* Cd2GeS4 in I-42m, #121: r²SCAN+rVV10 m* of holes parallel to the (001) plane 1.2 m0, hole effective mass along the c axis 0.83 m0
* C6H6N4O3Pb in P2_1/c, #14: r²SCAN+rVV10 hole effective mass along b 1.2 m0, hole effective mass along the c axis 3.1 m0, hole effective mass perpendicular to the bc plane 50 m0
* Ta2FeBa3O9 in C2/m, #12: r²SCAN+U hole effective mass at 2 degrees from the crystallographic a direction 3.8 m0, hole effective mass along b 12 m0
* CsAgSiF6 in P312: r²SCAN m* of holes parallel to the (001) plane 20 m0
* CoCuBr4 in I-4, #82: r²SCAN+U+rVV10 m* of holes parallel to the (001) plane 1.9 m0, hole effective mass along the c axis 6.2 m0
* Ba4BiTe2Br in I4/mmm: r²SCAN+rVV10 m* of holes parallel to the (001) plane 0.36 m0, hole effective mass along the c axis 0.74 m0
* Bi3LaO4I4 in Amm2, #38: r²SCAN+rVV10 hole effective mass along b 0.48 m0, m_h* along a 0.77 m0
* NaErPO4F in C2/m, #12: r²SCAN hole effective mass at 19° from the c* axis 3.6 m0, hole effective mass along b 12 m0, hole effective mass at 19 degrees from the crystallographic a direction 15 m0